DFT results

When VMoP2 in P-3m1 is calculated with DFT (r2SCAN), the resistivity times mean free path along worst axis is 18.3 ×10⁻¹⁶ Ω m². When Al2Ca3Sb4 in C2/c is calculated with r²SCAN+rVV10 shifted to the HSE06 gap, the calculated onset above band gap is 0.84 eV, the onset of direct absorption at 10 per μm is 2.21 eV, the direct absorption at 589 nm is 8.5 per μm and the efficiency of an ideal solar cell 0.5 μm thick by direct absorption is 14.1 %. When UPO4F2 in Pmmn is calculated with r²SCAN+rVV10, the mean electron mass is 28.00 m_e. When Cu2AsTe4 in P-42m is calculated with r²SCAN+rVV10, the nearest neighbours (Cu–Te) is 2.52 Å and the nearest neighbours (As–Te) is 2.64 Å. When AmFr4O4 in C2/m is calculated with r²SCAN+rVV10 shifted to the HSE06 gap, the refractive index at long wavelengths is 2.07, the electronic permittivity is 4.30, the refractive index at 589 nm is 2.14, the birefringence at long wavelengths is 0.094, the birefringence at 589 nm is 0.205 and the onset of direct absorption at 1 per μm is 1.77 eV. We ran DFT (r2SCAN) on Al2InPd5 in I4/mmm and found that its shear modulus is 49.8 GPa, its Young's modulus is 135 GPa, its Poisson ratio is 0.36, its density is 9.65 g/cm³, its hydrostatic bulk modulus is 158 GPa and its universal anisotropy index is 0.66. We ran DFT (r2SCAN) on BiSn4In5 in P4/mmm and found that its states at Fermi level with spin-orbit coupling is 0.49 per eV per atom. When CsRbSiSeS2 in C2/m is calculated with r²SCAN+rVV10, the mean Bader basin volume (Cs) is 39.5 Å³, the mean Bader basin volume (Rb) is 28.8 Å³, the mean Bader basin volume (Si) is 6.7 Å³, the mean Bader basin volume (Se) is 43.4 Å³ and the mean Bader basin volume (S) is 37.0 Å³. We ran DFT (r2SCAN) on Au8Cu2Mg in C2/m and found that its permittivity at 633 nm (ε1) is -12 and its permittivity at 633 nm (ε2) is 6.4. We ran DFT (r2SCAN) on Ga2La5 in Ibam and found that its mean Bader charge (La) is 0.69 e and its mean Bader charge (Ga) is -1.72 e. When Sb-121 Mossbauer data on Ag3Pd6Sb in P21/m is calculated with DFT (r2SCAN), the isomer shift against InSb (Sb) is 1.17 mm/s, the quadrupole coupling (Sb) is 3.81 mm/s, the field gradient Vzz (Sb) is -8.68 ×10²¹ V/m² and the field gradient's asymmetry (Sb) is 0.61. We ran DFT (r2SCAN) on Bi2O7Se in P1 and found that its hole mass (at 4° from a) is 3.4 m_e, its hole mass (at 8° from [011]) is 8.1 m_e and its hole mass (at 28° from [01−1]) is 8.8 m_e. We ran r²SCAN+rVV10 on C24H32CdN4O14S2 in P-1 and found that its electron mass (at 19° from [1−10]) is 9.4 m_e and its electron mass (at 6° from [110]) is 28 m_e. When In3Pt2Ba3 in Cmcm is calculated with DFT (r2SCAN), the width of hyperbolic range is 0.00 eV and the mean interband ε2 from 800 to 2500 nm is 29. We ran hybrid DFT (HSE06) on dihafnium nitride (Hf2N) in R-3m and found that its calculated band gap is 0.00 eV. When Ga2Ag4Sr in P42/mnm is calculated with DFT (r2SCAN), the volume is 20.1 Å³/atom.